Calculated properties

Compound	Symmetry	Functional	Remark	Heat of formation [eV/atom]
orthorhombic Ge2 Lu2 Zn1	#71	DFT-HSE06	-	-0.66
rhombohedral As7 Ga6 In1	#160	DFT-r2SCAN	-	-0.43
rhombohedral In5 N1 Sb4	#160	PET-OMat-S (machine-learned potential)	-	0.13
rhombohedral Ni1 Pt2 Ru5	#166	DFT-PBEsol	-	0.44
rhombohedral Mg1 S2 Te2 Zn3	#160	DFT-r2SCAN	-	-0.78
infinite-layer nickelate GdNiO2	-	mBEEF	-	-2.33
tetragonal Fe2 Mn5 Pd7	#123	DFT-HSE06	not the ground state; doubtful: the cell isn't fully relaxed	-0.55
cubic Pu1 Si3	#221	DFT (LDA)	not the ground state	-0.50
tetragonal Au4 Cd3 La1	#123	BLYP	doubtful: it includes the strain energy of another functional's geometry	-0.31
HfZr2Pt4Ge4	Immm	DFT-HSE06	-	-0.93
monoclinic Au2 Bi1 Sn1	#8	optPBE-vdW	doubtful: it includes the strain energy of another functional's geometry	-0.09
Pd3Co2	Cmmm	DFT-HSE06	-	-0.25
rhombohedral Al2 As3 In2 Sb1	#160	PET-OMat-S (machine-learned potential)	-	-0.24
ScAuPd	P4/mmm	PET-OMAD-S (machine-learned potential)	-	-0.85
AlFeNi2C	P4/mmm	DFT-PBEsol	-	-0.25
orthorhombic As2 Eu1 Pt1	#63	DFT-r2SCAN	doubtful: it includes the strain energy of another functional's geometry	-0.97